Simulation summary

[HSE06+D3] monoclinic PtWCl6 (space group C2/m): magnetization M = 0.00 μB/atom
[DFT (r2SCAN)] Ag2TaSbO6 (space group Imma), (112) surface (remark: may be polar): surface energy γ = 1.11 J/m^2
[derived from VASP (r2SCAN) and from the RPA on formation and cohesion (on r2SCAN's orbitals)] orthorhombic HfIrSi (space group Pnma): RPA–DFT formation energy discrepancy = 0.12 eV/atom
[r2SCAN+rVV10] monoclinic GeSi2Te5 (space group C2/m): cell volume per atom = 34.0 Å^3/atom
[DFT (r2SCAN)] trigonal triberyllium dinitride (Be3N2) (space group P-3m1): density = 2.89 g/cm³, decomposition energy ΔE_d (compound minus competing phases) = 229 meV per atom, E_coh = 5.19 eV/atom [lab value: Be3N2 (cubic, Ia-3): density = 2.71 g/cm³]
[DFT (r2SCAN)] KBaNb2O6 (space group Fm-3m): elastic shear modulus = 114 GPa, Young's modulus = 286 GPa
[DFT (PBEsol)] Re2MnB (space group Cmcm): magnetization M = 0.00 μB/atom
[DFT (r2SCAN)] rhombohedral TiTaFe6(01-12) surface (space group R-3m): surface energy γ = 2.69 J/m^2